Sr2Pd3PtBi4 [P-4m2]
functional: r²SCAN+rVV10
states at the Fermi level: 0.45 per eV per atom

orthorhombic In5Sn7 [Pmm2]
functional: r2SCAN
interband ε2 (3 eV): 6.2
interband ε2 (5 eV): 1.2

monoclinic AuGeTe3 [C2/m]
functional: r²SCAN+rVV10
volume: 31 Å³/atom

C4H12N2O10P2V2 [P21/c]
functional: r²SCAN+U+rVV10
field gradient Vzz (N): -2.41 ×10²¹ V/m²
field gradient's asymmetry (N): 0.57
quadrupole coupling size (N): 1.19 MHz
highest NQR line (N): 1.06 MHz
field gradient Vzz (V): 6.25 ×10²¹ V/m²
field gradient's asymmetry (V): 0.52

trigonal Ca9Sb3N2 [P-3m1]
functional: r²SCAN+rVV10
remark: metallic, and in good metals electrons carry most of the heat
bulk over shear modulus: 1.31
longitudinal sound speed: 5.32 km/s
transverse sound speed: 3.27 km/s
mean sound speed: 3.61 km/s
Debye temperature: 368 K
minimum lattice thermal conductivity: 0.78 W/(m K)

monoclinic Ta2Mo2C3 [C2/m]
functional: r2SCAN
unscreened plasma energy of free electrons: 4.01 eV
least unscreened plasma energy over polarisations: 3.60 eV
sunlight absorbed by an opaque piece: 42 %
daylight through a 10 nm film: 20 %
width of hyperbolic range: 0.00 eV
mean interband ε2 from 800 to 2500 nm: 39

LaZn11Ge [C2/m]
functional: r2SCAN
volume: 16 Å³/atom

cubic W6Co6C [Fd-3m]
functional: r2SCAN
electrons per atom (filled shells, W 5d): 5.0
band centre from the Fermi level (filled shells, W 5d): -3.15 eV
electrons per atom (filled shells, Co 3d): 7.7
band centre from the Fermi level (filled shells, Co 3d): -2.85 eV
electrons per atom (filled shells, C 2p): 3.3
band centre from the Fermi level (filled shells, C 2p): -5.54 eV

monoclinic Ca2ScVO6 [P21/c]
functional: r2SCAN
elastic constant (C11): 286 GPa
elastic constant (C12): 131 GPa
elastic constant (C13): 103 GPa
elastic constant (C22): 296 GPa
elastic constant (C23): 102 GPa
elastic constant (C33): 320 GPa

LaTeO4F [C2/m]
functional: r2SCAN
gap slope with pressure: 55.1 meV/GPa
theoretical gap slope with log volume: -2.35 eV
theoretical least direct gap slope with log volume: -2.35 eV
hydrostatic bulk modulus: 42.7 GPa

WNi3 [Pmmn]
functional: r2SCAN
shear modulus: 106 GPa
Young's modulus: 282 GPa
Poisson ratio: 0.33
density: 12.9 g/cm³
hydrostatic bulk modulus: 273 GPa
universal anisotropy index: 0.50

monoclinic Nb4Fe2In5 [P2/m]
functional: r2SCAN
resistivity times mean free path along worst axis: 56.7 ×10⁻¹⁶ Ω m²

trigonal PdIrSbO6 [P-31c]
functional: r2SCAN
site moments (Pd): 0.96 μB
site moments (Ir): -0.57 μB
site moments (O): -0.04 μB

orthorhombic BaGd2Se4 [Pnma]
functional: r²SCAN+rVV10
mean Bader basin volume (Ba): 26.9 Å³
mean Bader basin volume (Gd): 17.6 Å³
mean Bader basin volume (Se): 35.6 Å³

orthorhombic YNi2Zn10 [Cmcm]
functional: r2SCAN
formation energy: -0.3 eV/atom

tetragonal Hf2NiCu3 [P4mm]
functional: r2SCAN
unscreened plasma energy of free electrons: 3.54 eV
least unscreened plasma energy over polarisations: 2.14 eV
lowest plasmon: 12.55 eV
sunlight absorbed by an opaque piece: 50 %
daylight through a 10 nm film: 22 %
width of hyperbolic range: 0.00 eV